Within DFT (LDA), La1 O1 P1 Zn1 [P4/nmm, #129] is found to have a hole mass (harmonic mean over directions) of 0.397 m_e.
Cd3 Se2 Te2 Zn1 [Cmm2, #35] (+1% equibiaxial strain in (010)) was studied in DFT-PBE, where its hole mass (harmonic mean over directions) equals 0.137 m_e, its energy relative to the unstrained cell equals 1.164 meV/atom and its mean in-plane stress, positive in tension equals 0.707 GPa.
ordered Ge$_{0.3}$Si$_{0.7}$ [Cm, #8] was studied in DFT (LDA), where its hole mass (harmonic mean over directions) equals 0.167 m_e.
Within rSCAN, Hf1 O9 Pb3 Sn1 Zr1 [Pm, #6] (uniaxial strain ∥ [100]: +1%) is found to have a hole mass (harmonic mean over directions) of 0.775 m_e.